DFT results

PBEsol+U predicts that NaLaFeTaO6 (F-43m) (at 9 GPa) has a highest spin magnetic moment among all atomic sites of 4.307 μB.